Calculations on EuF2 (Fm-3m) with r2SCAN+U yield a mean spins with what they induce (Eu) of 6.99 μB.
With r2SCAN meta-GGA, we obtain for Ba2Ag(PO4)2 (C2/m) a mean spins with what they induce (Ag) of 1 μB.
Calculations on MgFe2O5 (Cmcm) with r2SCAN meta-GGA yield a mean spins with what they induce (Fe) of 3.6 μB.
Calculations on Cr2AlB2 (P4/mbm) with r2SCAN meta-GGA yield a mean spins with what they induce (Cr) of 0.45 μB.
Calculations on C22H28MnN4O6 (P-1) with r2SCAN+rVV10 yield a mean spins with what they induce (Mn) of 5 μB.
With r2SCAN meta-GGA, we obtain for Li3CrH2O2 (Cmmm) a mean spins with what they induce (Cr) of 3 μB.
Calculations on Ta2Nb5Co6 (R-3m) with r2SCAN meta-GGA yield a mean spins with what they induce (Co) of 0.90 μB.
Calculations on BaMnF6 (R-3) with r2SCAN+U yield a mean spins with what they induce (Mn) of 3 μB.
With r2SCAN+rVV10, we obtain for CaIrF6 (C2/m) a mean spins with what they induce (Ir) of 1 μB.
Calculations on Rb2WSCl5 (I4mm) with r2SCAN+U+rVV10 yield a mean spins with what they induce (W) of 1 μB.
With r2SCAN+U, we obtain for SrCo(PO4)2 (P-1) a mean spins with what they induce (Co) of 3 μB.
With r2SCAN meta-GGA, we obtain for HfMn4Al8 (I4/mmm) a mean spins with what they induce (Mn) of 2.38 μB.